With harmonic transition-state theory on optB88-vdW//rev-vdW-DF2, we obtain for Mo(N(CH<sub>3</sub>)<sub>2</sub>)4(ads) → Mo(CH<sub>3</sub>NCH<sub>2</sub>)(N(CH<sub>3</sub>)<sub>2</sub>)3(ads) + H(ads) on the Mo(321) surface precovered with 6.6 CO per nm² (periodic surface cell of 1.67 square nanometres) (remark: the same calculation in rev-vdW-DF2 missed its lab check on clean surfaces' barriers; may be too fast, as any rise to the separated fragments isn't counted) a log₁₀ of the reaction probability per gas-surface collision at 300 °C, without blocking by the layer of 0.0.